{"compound": "VGa3", "space_group": "I4/mmm", "method": "r2SCAN", "⟨V_Bader⟩(V) [Å^3]": 11.6, "⟨V_Bader⟩(Ga) [Å^3]": 15.3}
{"compound": "Cs2PbI4", "space_group": "C2/m", "method": "r²SCAN+rVV10", "⟨V_Bader⟩(Cs) [Å^3]": 40.5, "⟨V_Bader⟩(Pb) [Å^3]": 27.0, "⟨V_Bader⟩(I) [Å^3]": 53.9}
{"compound": "TlCeSe2", "space_group": "R-3m", "method": "r²SCAN+rVV10", "⟨V_Bader⟩(Tl) [Å^3]": 31.8, "⟨V_Bader⟩(Ce) [Å^3]": 21.5, "⟨V_Bader⟩(Se) [Å^3]": 35.4}
{"compound": "Ba3Ca2Au2", "space_group": "C2/m", "method": "r2SCAN", "⟨V_Bader⟩(Ba) [Å^3]": 37.0, "⟨V_Bader⟩(Ca) [Å^3]": 32.7, "⟨V_Bader⟩(Au) [Å^3]": 52.7}